Computed values

formula	symmetry	method	result
TaRu	Cmmm	r2SCAN meta-GGA	tantalum 5d density of states at the Fermi energy per eV per tantalum atom 0.85; ruthenium 4d density of states at the Fermi energy per eV per ruthenium atom 0.60
Pd2InAl	P4/mmm	r2SCAN meta-GGA	number of electrons in occupied 3p states per Al atom 2.1; occupied Al 3p band center relative to the Fermi level -4.21 eV
ZrTiCu2	P4/mmm	r2SCAN meta-GGA	ω_p 3.95 eV; rms Fermi velocity ⟨v_F²⟩^(1/2) 4.29 ×10⁵ m/s; ρλ 14.6 ×10⁻¹⁶ Ω m²; ω_p,min 2.99 eV; ω_p,max 4.35 eV; ρλ product along the best axis 12.3 ×10⁻¹⁶ Ω m²
TiAu6In	C2/m	r2SCAN meta-GGA	ΔH_f -0.23 eV atom⁻¹
Cs5TlBr6	C2/m	r2SCAN+rVV10	mean atomic volume 45.0 Å³ per atom
SrSeF6	R-3m	r2SCAN meta-GGA	valence-band hole effective mass within the ab plane 2.3 mₑ; effective mass of holes in the c direction 0.94 mₑ
EuSi2	P6/mmm	r2SCAN meta-GGA	worst-axis ρ_0λ 32.8 ×10⁻¹⁶ Ω m²
Rb3P2Cl9	P-3m1	r2SCAN+SOC	E_g (r2SCAN+SOC) 1.98 eV
C14H11N3S2	P-1	r2SCAN+rVV10 shifted to the HSE06 gap	n at 589 nm along the indicatrix axis 12° from the crystallographic c axis 2.71; RI at 589 nm (vibration direction 20° from a) 1.54; refractive index for 589 nm light polarised at an angle of 12° to the b-axis 2.26
NH4N2SO2F5	P21/m	r2SCAN+rVV10	EFG V_zz (S) -7.49 ×10²¹ V/m²; S quadrupolar asymmetry parameter η_Q 0.04; magnitude of e²qQ/h at the S site 12.6 MHz; S NQR frequency ν_NQR (highest line) 6.29 MHz
Sr2LaYS4	P2/m	r2SCAN+rVV10	bare intraband plasma frequency ħω_p 4.18 eV; smallest eigenvalue of the unscreened plasma frequency tensor 3.66 eV; lowest plasmon energy 2.07 eV; extent of the optically clear region above the plasmon energy 1.77 eV; absorptance averaged over the solar spectrum in the opaque limit 53 %; VLT (10 nm film) 85 %
Ag2BeSiO4	Pca21	HSE06 hybrid DFT	calculated bandgap energy 2.32 eV
Rh3PdZn4	I4/mmm	r2SCAN meta-GGA	real part of the relative permittivity at 633 nm -2.0; Im(ε) at 633 nm 17
Ba2CaSe3	Fddd	r2SCAN+rVV10	ΔH_f -2.33 eV atom⁻¹
Na2CaHgF8	P2/m	HSE06 hybrid DFT	calculated E_g (direct) 0.98 eV; calculated band gap including spin-orbit coupling 0.94 eV
V2CrCo	P4/mmm	r2SCAN meta-GGA	worst-axis ρ_0λ 10.6 ×10⁻¹⁶ Ω m²; transport spin polarization 24 %
C17H12Cl2N2O2Pb	P-1	r2SCAN+rVV10	hole effective mass at 8° from the normal to the bc plane 3.4 mₑ; valence-band hole effective mass at an angle of 7° to c 14 mₑ; effective mass of holes at 6° to the b-axis 30 mₑ
CeAg2Ge2	I4/mmm	r2SCAN meta-GGA	ρ 8.12 g cm⁻³
Sm2Mo2O7	I41/a	r2SCAN+U	average partial charge on samarium by Bader partitioning 2.23 e; average partial charge on molybdenum by Bader partitioning 2.37 e; average partial charge on oxygen by Bader partitioning -1.32 e
C18H10F2N2O4	P-1	HSE06 hybrid DFT	calculated E_g (direct) 2.27 eV; calculated band gap including spin-orbit coupling 2.15 eV
ScZrP2	R-3m	r2SCAN meta-GGA	G 77.8 GPa; Young modulus 192 GPa; transverse contraction ratio 0.24; ρ 4.43 g cm⁻³; K 121 GPa; universal elastic anisotropy index 0.68
NaAgZn2Cl6	C2/c	r2SCAN+rVV10	electron DOS effective mass 0.39 mₑ; effective density of states in the conduction band at 300 K 6.1e+18 cm^-3; energy of the next conduction band above the lowest one 1.39 eV; effective hole mass 4.3 mₑ; density-of-states mass m_d* for holes 4.4 mₑ; effective density of states in the valence band at 300 K 2.3e+20 cm^-3
Ca3Ag2Ga7	R-3m	r2SCAN meta-GGA	average partial charge on calcium by Bader partitioning 1.34 e; average partial charge on silver by Bader partitioning -0.52 e; average partial charge on gallium by Bader partitioning -0.42 e
La6Mg2ON	Fm-3m	r2SCAN+rVV10	number of electrons in occupied 2p states per N atom 3.9; occupied N 2p band center relative to the Fermi level -2.99 eV
β-Sr2CrO4	Pna21	r2SCAN+U	first-neighbor distance r(Cr–O) 1.75 Å; first-neighbor distance r(Sr–O) 2.46 Å
K3PaSn2O6	P-3m1	r2SCAN meta-GGA	EFG V_zz (Pa) -7.12 ×10²¹ V/m²; Pa quadrupolar asymmetry parameter η_Q 0.00; EFG V_zz (Sn) -26.9 ×10²¹ V/m²; Sn quadrupolar asymmetry parameter η_Q 0.00; EFG V_zz (O) 4.83 ×10²¹ V/m²; O quadrupolar asymmetry parameter η_Q 0.15
NaFe2Mo3O12	P-1	r2SCAN+U	average partial charge on sodium by Bader partitioning 0.90 e; average partial charge on iron by Bader partitioning 1.82 e; average partial charge on molybdenum by Bader partitioning 2.78 e; average partial charge on oxygen by Bader partitioning -1.07 e
FeNb4V3Se20	Pm	r2SCAN+rVV10	iron 3d density of states at the Fermi energy per eV per iron atom 0.51; niobium 4d density of states at the Fermi energy per eV per niobium atom 0.50; vanadium 3d density of states at the Fermi energy per eV per vanadium atom 0.86; selenium 4p density of states at the Fermi energy per eV per selenium atom 0.17
Sc3RhAl3Ge2	P-62m	r2SCAN meta-GGA	bulk modulus B_0 113 GPa
Zr2TiPd9	P4/mmm	r2SCAN meta-GGA	mean atomic volume 15.6 Å³ per atom
RbTl2ZnBr5	I4/mcm	HSE06 hybrid DFT	calculated bandgap energy 3.81 eV
YAgGe	P-62m	r2SCAN meta-GGA	yttrium 4d density of states at the Fermi energy per eV per yttrium atom 0.21; silver 4d density of states at the Fermi energy per eV per silver atom 0.014; germanium 4s density of states at the Fermi energy per eV per germanium atom 0.002; germanium 4p density of states at the Fermi energy per eV per germanium atom 0.062